Computed values

formula, symmetry, system, theory, remark, result
monoclinic HfO₂, "P2₁/c, #14", "vacancy-lutetium pair (V_O–Lu_Hf), on the O site with 3 Hf neighbours at a mean 2.08 Å, net spin 1 μB at charge 0 and 0 μB at charge -1", HISS, this method missed its lab check, (0/−) level relative to the valence band maximum 5.19 eV; (0/−) level's depth below the conduction band minimum 1.39 eV
an adatom of Cl on free-standing monolayer MoS2 (2H) under 2% biaxial compression, -, -, HSE06, such values missed their lab check, (+/0) level relative to the valence band maximum 0.42 eV; (+/0) level's depth below the conduction band minimum 2.08 eV; CTL (+1/0) w.r.t. vacuum -5.86 eV; (0/−) level relative to the valence band maximum 1.41 eV; (0/−) level's depth below the conduction band minimum 1.09 eV; CTL (0/-1) w.r.t. vacuum -4.87 eV
C, "Fd3̄m, #227", "tin-beryllium pair (Sn_C–Be_C), in its lowest form at each charge", HSE06, -, (+/0) level relative to the valence band maximum 0.45 eV; rate of change with pressure of E_T − E_V for the (+1/0) level 3 meV/GPa; pressure coefficient of the energy separation from the (+1/0) level up to the CBM 3 meV/GPa
CN₄Si₂, "Aea2, #41", tungsten interstitial defect, G₀W₀@r2SCAN + r2SCAN relaxation energies, "a lower state may be missing; spin-orbit coupling matters here, and is left out; less sure for a partly filled d or f shell; the host's gap may be too narrow; not converged with the cell's size; not checked against measurements", (+/0) level relative to the valence band maximum 2.45 eV; (0/−) level relative to the valence band maximum 4.57 eV
BN, F-43m, interstitial Ag, r2SCAN with HSE06 band edges, a lower state may be missing; not converged with the cell's size; less sure for a partly filled d or f shell; a charge may not be stable; an unsure finite-size correction; the host's gap may be too narrow, (3+/2+) level relative to the valence band maximum 0.22 eV; (3+/2+) level's depth below the conduction band minimum 5.57 eV
Zn2SnO4, P4122, interstitial W, DD-RSH-CAM, "a lower state may be missing; the guest may have taken a host atom's site; spin-orbit coupling matters here, and is left out; less sure for a partly filled d or f shell; an unsure finite-size correction; the host's gap may be too wide; this method missed its lab check", (6+/5+) level relative to the valence band maximum 1.74 eV; (6+/5+) level's depth below the conduction band minimum 3.04 eV
Al₃As₄In, "P4̄3m, #215", "calcium incorporated on the indium sublattice, an ordered alloy", HSE06, not converged with the cell's size; not checked against measurements, (0/−) level relative to the valence band maximum 0.26 eV; (0/−) level's depth below the conduction band minimum 1.89 eV
zinc blende SeZn, -, palladium interstitial defect, r2SCAN with HSE06 band edges, a lower state may be missing; less sure for a partly filled d or f shell; the host's gap may be too narrow, (+/0) level relative to the valence band maximum 0.80 eV; (+/0) level's depth below the conduction band minimum 1.62 eV
periclase (MgO), -, "scandium-nitrogen pair (Sc_Mg–N_O), in its lowest form at each charge", HSE06, the pair may not be bound; not checked against measurements, (2+/+) level relative to the valence band maximum 0.42 eV; rate of change with pressure of E_T − E_V for the (+2/+1) level -20 meV/GPa; pressure coefficient of the energy separation from the (+2/+1) level up to the CBM 85 meV/GPa
wurtzite AlN, -, "magnesium-calcium pair (Mg_Al–Ca_Al), in its lowest form at each charge", r²SCAN, the spin is unsure; its two charges lie on unlike sites or axes; not checked against measurements, (0/−) level relative to the valence band maximum 0.50 eV; rate of change with pressure of E_T − E_V for the (0/-1) level 0 meV/GPa; pressure coefficient of the energy separation from the (0/-1) level up to the CBM 42 meV/GPa
ZB AsGa, -, "vacancy-silicon pair (V_As–Si_As), net spin 0 μB at charge 0 and 1 μB at charge -1", DD-r2SCAN, one charge is never the lowest (negative U), (0/−) level relative to the valence band maximum 1.06 eV; (0/−) level's depth below the conduction band minimum 0.29 eV
hexagonal La2O3, P-3m1, Cu on La's site, r2SCAN with HSE06 band edges, less sure for a partly filled d or f shell; r2SCAN misplaces the host's 4f levels; the host's gap may be too narrow; this method missed its lab check, (3+/2+) level relative to the valence band maximum 0.79 eV; (3+/2+) level's depth below the conduction band minimum 4.49 eV; (2+/0) level relative to the valence band maximum 1.12 eV; (2+/0) level's depth below the conduction band minimum 4.17 eV; (0/−) level relative to the valence band maximum 1.88 eV; (0/−) level's depth below the conduction band minimum 3.40 eV